Calculations on the (100) surface plane of orthorhombic PbSnS2 (#59) (6.2 Å film) with WC (remark: doubtful: it includes the strain energy of another functional's geometry) yield a surface energy per unit area of 0.6 J m⁻². With DFT-PBEsol, we obtain for the (110) surface plane of tetragonal Nb2IrPd (#123) (7.9 Å film) a surface energy per unit area of 2.6 J m⁻². With DFT-HSE06, we obtain for the (100) surface of In5P2As3 (C2) (19.0 Å film) a surface energy per unit area of 0.9 J m⁻². With PET-OMAD-S (machine-learned potential), we obtain for the (100) surface of NbZnGa (P4/nmm) (9.2 Å film) a surface energy per unit area of 1.9 J m⁻². With r2SCAN+rVV10, we obtain for the (100) surface plane of tetragonal FeIr2Rh (#139) (7.6 Å film) a surface energy per unit area of 3.3 J m⁻². With DFT-r2SCAN, we obtain for the (100) surface plane of orthorhombic Y2Co2Zn (#71) (4.0 Å film) a surface energy per unit area of 1.3 J m⁻². Calculations on the (100) surface plane of tetragonal FeIrPt6 (#139) (3.9 Å film) with HISS (remark: doubtful: it includes the strain energy of another functional's geometry) yield a surface energy per unit area of 2.4 J m⁻². With PET-OMat-S (machine-learned potential), we obtain for the (110) surface of NbNi2Al3 (P4/mmm) (6.0 Å film) a surface energy per unit area of 1.7 J m⁻². Calculations on the (101) surface plane of tetragonal MoNi4 (#87) (11.9 Å film) with WC (remark: doubtful: it includes the strain energy of another functional's geometry) yield a surface energy per unit area of 3.0 J m⁻². Calculations on the (001) surface plane of monoclinic Ni2Cu (#15) (10.1 Å film) with PET-OMat-S (machine-learned potential) yield a surface energy per unit area of 1.8 J m⁻². Calculations on the (101) surface of Al2TeSe4 (I4/m) (9.7 Å film) with DFT (LDA) (remark: doubtful: it includes the strain energy of another functional's geometry) yield a surface energy per unit area of 0.4 J m⁻². With PET-OMat-S (machine-learned potential), we obtain for the (110) surface plane of tetragonal CoNi2Cu (#123) (3.5 Å film) a surface energy per unit area of 2.2 J m⁻².